Computed values

| compound | case | theory | remark | result |
|---|---|---|---|---|
| short-circuited RuAl(110)/Hf<sub>0.5</sub>Zr<sub>0.5</sub>O<sub>2</sub>(001)/RuAl(110) capacitor with a ferroelectric Pca2_1 film | 8 cation planes thick, ordered alloy, CsCl-type RuAl strained to fit the film, abrupt single-domain model, polarization counted from cubic fluorite, with 1/2 O removed and 1/2 F added for each outermost cation at its top interface | r2SCAN+rVV10 | not checked against measurements | difference in average electron barrier height of the two interfaces (polarization up minus down) 0.37 eV; excess energy of the P↑ state over the P↓ state -0.26 J/m^2; top-electrode bias that makes the up and down polarization states degenerate, to first order 0.22 V |
| shorted capacitor of polar (Pca21) Hf0.5Zr0.5O2 (001) on Ti-ended TiN(111) and under Al(111) | 8 cation planes thick, ordered alloy, rock-salt TiN and fcc Al strained to fit the film, abrupt single-domain model, polarization counted from cubic fluorite | PBEsol on r2SCAN+rVV10 geometries | not checked against measurements; the top electrode is strained by up to 6.9%; an electrode reconstructed | difference in average electron barrier height of the two interfaces (polarization up minus down) 0.49 eV; excess energy of the P↑ state over the P↓ state -0.36 J/m^2 |
| ferroelectric o-phase (Pca21) Hf<sub>0.5</sub>Zr<sub>0.5</sub>O<sub>2</sub> (001) layer between two grounded Ti-terminated TiN (111) contacts | 8 cation planes thick, ordered alloy, rock-salt TiN strained to fit the film, abrupt single-domain model, polarization counted from cubic fluorite, with Ta in place of all the outermost cations and 1/2 O added for each outermost cation at its top interface | TASK on r2SCAN+rVV10 geometries | not checked against measurements | difference in average electron barrier height of the two interfaces (polarization up minus down) 0.30 eV |